Calculated properties

According to r2SCAN meta-GGA, the LaNi4Si (110) surface [Cmmm, no. 65] (ISPIN = 1) has a surface energy σ of 1.65 J m⁻².
According to r2SCAN+U, Mg7Ni16SnO32 [I-42m, no. 121] has a volume of 10.1 Å³/atom.